Computed values

At the HSE06+rVV10 on r2SCAN+rVV10 geometries level, one Mo atom on free-standing pristine monolayer WSe2 in the 1H phase, under 2% biaxial tension (remark: not checked against measurements; the top is a crossing of two electronic states; assumes that the spin changes freely) shows an energy barrier for passing through the monolayer from its lowest-energy site of 2.61 eV.

According to RPBE on r2SCAN+rVV10 geometries, Y single atom on defective free-standing 1H-MoSe2 monolayer with one missing Mo atom (remark: not checked against measurements; leaving the opening costs more) has an energy barrier for passing through the monolayer from its lowest-energy site of 3.80 eV.

According to HSE06+rVV10 on r2SCAN+rVV10 geometries, one In atom on free-standing monolayer 1T-PtSe2 with two Se vacancies, one in each face and as close as they can be (remark: not checked against measurements; may not be converged; leaving the opening costs more) has an energy barrier for passing through the monolayer from its lowest-energy site of 0.96 eV.

At the rev-vdW-DF2 on r2SCAN+rVV10 geometries level, Mn single atom on defective free-standing 1H-MoTe2 monolayer with one missing Mo atom (remark: not checked against measurements; leaving the opening costs more) shows an energy barrier for passing through the monolayer from its lowest-energy site of 5.33 eV.

At the HSE06+rVV10 on r2SCAN+rVV10 geometries level, one Au atom on suspended single-layer 1H-MoSe2 with a vacancy cluster of one Mo plus three nearest-neighbour Se atoms, cut from the top face (remark: not checked against measurements; leaving the opening costs more) shows an energy barrier for passing through the monolayer from its lowest-energy site of 0.47 eV.

According to r2SCAN+rVV10, Bi single atom on defective free-standing 1H-WSe2 monolayer with one missing W atom (remark: not checked against measurements; assumes that the spin changes freely; leaving the opening costs more) has an energy barrier for passing through the monolayer from its lowest-energy site of 2.42 eV.

According to rev-vdW-DF2 on r2SCAN+rVV10 geometries, an isolated Al atom on unsupported graphene with a carbon divacancy (remark: not checked against measurements; leaving the opening costs more) has an energy barrier for passing through the monolayer from its lowest-energy site of 3.07 eV.

At the RPBE on rev-vdW-DF2 geometries level, one Ta atom on free-standing monolayer 1H-NbS2 with one S vacancy in the upper face (remark: not checked against measurements) shows an energy barrier for passing through the monolayer from its lowest-energy site of 1.74 eV.

According to HSE06+rVV10 on r2SCAN+rVV10 geometries, one Ir atom on free-standing monolayer 1H-MoS2 with a 21.8° tilt boundary of pentagons and heptagons, with S-S bonds (remark: not checked against measurements; the path didn't fully converge; assumes that the spin changes freely; leaving the opening costs more) has an energy barrier for passing through the monolayer from its lowest-energy site of 2.29 eV.

According to rev-vdW-DF2 on r2SCAN+rVV10 geometries, one Ru atom on a substrate-free GaSe single layer with an isolated Se vacancy in the uppermost Se plane (remark: not checked against measurements; the highest hop lies on one face, not in the crossing; assumes that the spin changes freely; leaving the opening costs more) has an energy barrier for passing through the monolayer from its lowest-energy site of 5.32 eV.

At the HSE06+rVV10 on r2SCAN+rVV10 geometries level, one Ta atom on a substrate-free GaSe single layer with an isolated Se vacancy in the uppermost Se plane (remark: not checked against measurements; the atom pulls one of the sheet's from its place; leaving the opening costs more) shows an energy barrier for passing through the monolayer from its lowest-energy site of 2.51 eV.

According to r2SCAN+rVV10, lone iron adatom on suspended monolayer 1H-MoTe2 with one oxygen dopant replacing an Te atom of the upper face (remark: not checked against measurements; assumes that the spin changes freely) has an energy barrier for passing through the monolayer from its lowest-energy site of 1.31 eV.

According to HSE06+rVV10 on r2SCAN+rVV10 geometries, single Sc atom on freestanding pristine monolayer MoTe2 in the 1H phase (remark: not checked against measurements; assumes that the spin changes freely) has an energy barrier for passing through the monolayer from its lowest-energy site of 2.82 eV.

According to HSE06+rVV10 on r2SCAN+rVV10 geometries, isolated Nb atom on a suspended pristine InSe monolayer (remark: not checked against measurements; the highest hop lies on one face, not in the crossing; a lower state that displaces an atom of the sheet isn't counted) has an energy barrier for passing through the monolayer from its lowest-energy site of 1.36 eV.

At the HSE06+rVV10 on r2SCAN+rVV10 geometries level, Sb single atom on defective free-standing 1H-WS2 monolayer with one missing W atom (remark: not checked against measurements; assumes that the spin changes freely; leaving the opening costs more) shows an energy barrier for passing through the monolayer from its lowest-energy site of 2.82 eV.

At the HSE06+rVV10 on r2SCAN+rVV10 geometries level, one Ta atom on free-standing pristine monolayer 1H-WS2 (remark: not checked against measurements; assumes that the spin changes freely; a lower state that displaces an atom of the sheet isn't counted) shows an energy barrier for passing through the monolayer from its lowest-energy site of 2.29 eV.